Computed values

When BaZnTiSe4 [P4/nbm] is calculated with BEEF-vdW, the conduction-band effective mass is 1.24 m₀.
We ran SevenNet-0+D3(BJ) (machine-learned potential) on LaY2Sc3O9 [Cm] and found that its formation energy per atom is -3.55 eV/atom.
We ran r²SCAN on CrNi5Cu2 [I4/mmm] and found that its lattice constant a is 3.536 Å and its lattice parameter c is 14.00 Å.
We ran HSE on a gallium substitutional on zinc (site 2 of 2) in wurtzite-derived Zn3MoN4 (sublattice concentration 1/12) (remark: doubtful: a hybrid seldom loses a moment, so this one has probably kept a false state from its start) and found that its theoretical largest eigenvalue gap in the neighborhood of the Fermi level is 3.151 eV, its theoretical HOMO-LUMO energy gap ΔE_HL is 0.000 eV, its M_tot per cell is 0.000 μB and its maximum spin magnetic moment on a single atom is 0.000 μB.